DFT results

compound, case, functional, remark, "σ_ion (total, electron impact, 100 eV) [Å²]", "σ_ion (total, electron impact, 200 eV) [Å²]", "σ_ion (total, electron impact, 500 eV) [Å²]", "σ_ion (total, electron impact, 1000 eV) [Å²]"
gaseous HCOOMe, name: methyl formate, binary-encounter-Bethe (BEB) theory on Hartree-Fock orbitals with an ωB97M-V threshold, not checked against measurements, 7.22, 6.15, 3.81, 2.36
gaseous BMe2Et, name: ethyldimethylborane, binary-encounter-Bethe (BEB) theory on Hartree-Fock orbitals with an ωB97M-V threshold, not checked against measurements, 13.0, 10.2, 5.94, 3.59
gaseous PCl2Br, name: bromodichlorophosphine, binary-encounter-Bethe (BEB) theory on Hartree-Fock orbitals with an ωB97M-V threshold, not checked against measurements, 12.2, 9.30, 5.27, 3.14
gaseous GaCl3(CO), name: carbonyltrichlorogallium, binary-encounter-Bethe (BEB) theory on Hartree-Fock orbitals with an ωB97M-V threshold, not checked against measurements, 13.5, 10.9, 6.61, 4.09
gaseous HfClBr3, name: tribromochlorohafnium, binary-encounter-Bethe (BEB) theory on Hartree-Fock orbitals with an ωB97M-V threshold, not checked against measurements; Hartree-Fock's electronic state may differ from DFT's, 16.6, 12.6, 7.19, 4.31
gaseous RuFCl2, name: dichlorofluororuthenium, binary-encounter-Bethe (BEB) theory on Hartree-Fock orbitals with an ωB97M-V threshold, not checked against measurements; Hartree-Fock's electronic state may differ from DFT's, 10.6, 8.81, 5.38, 3.31
gaseous GeH3(OMe), name: methoxygermane, binary-encounter-Bethe (BEB) theory on Hartree-Fock orbitals with an ωB97M-V threshold, not checked against measurements, 8.38, 6.65, 3.90, 2.36
gaseous GaH2F, name: fluorodihydridogallium, binary-encounter-Bethe (BEB) theory on Hartree-Fock orbitals with an ωB97M-V threshold, not checked against measurements, 4.48, 3.94, 2.63, 1.71